{"compound": "tetragonal Y2LaNi", "space_group": "P4mm", "method": "r2SCAN", "remark": "doubtful", "ρλ product along [001] [10⁻¹⁶ Ω m²]": 17.59}
{"compound": "tetragonal Ta2Au2In", "space_group": "I4/mmm", "method": "r2SCAN", "ρλ product along [001] [10⁻¹⁶ Ω m²]": 14.06}
{"compound": "tetragonal ZnNiP", "space_group": "I4/mmm", "method": "r2SCAN", "ρλ product along [001] [10⁻¹⁶ Ω m²]": 42.35}
{"compound": "Au5Al", "space_group": "P-62m", "method": "PBEsol", "ρλ product along [001] [10⁻¹⁶ Ω m²]": 8.072}
{"compound": "W3MoRu2", "space_group": "P4/mmm", "method": "r2SCAN", "ρλ product along [001] [10⁻¹⁶ Ω m²]": 7.817}
{"compound": "YCu2Al3", "space_group": "P6/mmm", "method": "r2SCAN", "ρλ product along [001] [10⁻¹⁶ Ω m²]": 22.65}
{"compound": "tetragonal Nb2Cu", "space_group": "P4/nmm", "method": "r2SCAN", "ρλ product along [001] [10⁻¹⁶ Ω m²]": 14.56}
{"compound": "tetragonal Mg2ScPd3", "space_group": "P4/mmm", "method": "PBEsol", "ρλ product along [001] [10⁻¹⁶ Ω m²]": 7.767}
{"compound": "tetragonal VAgGa", "space_group": "P4/nmm", "method": "r2SCAN", "ρλ product along [001] [10⁻¹⁶ Ω m²]": 87.54}
{"compound": "tetragonal SrAuGe3", "space_group": "I4mm", "method": "r2SCAN", "ρλ product along [001] [10⁻¹⁶ Ω m²]": 69.94}
{"compound": "hexagonal Pd5In", "space_group": "P-62m", "system": "using the Ag5In cell parameters", "method": "r2SCAN", "ρλ product along [001] [10⁻¹⁶ Ω m²]": 16.77}
{"compound": "SrAg2Au2", "space_group": "I4/mmm", "method": "PBEsol", "ρλ product along [001] [10⁻¹⁶ Ω m²]": 9.805}
{"compound": "hexagonal Y2Ni2Te", "space_group": "P-6m2", "method": "optPBE-vdW", "ρλ product along [001] [10⁻¹⁶ Ω m²]": 25.22}
{"compound": "tetragonal TaNb4", "space_group": "I4/mmm", "system": "using the TaMo4 cell parameters", "method": "r2SCAN", "ρλ product along [001] [10⁻¹⁶ Ω m²]": 4.379}
{"compound": "trigonal Pt3Ge2", "space_group": "P-3m1", "system": "using the Rh3Ge2 cell parameters", "method": "r2SCAN", "ρλ product along [001] [10⁻¹⁶ Ω m²]": 8.514}
{"compound": "ZnAgIn", "space_group": "P4/nmm", "method": "PBEsol", "ρλ product along [001] [10⁻¹⁶ Ω m²]": 14.93}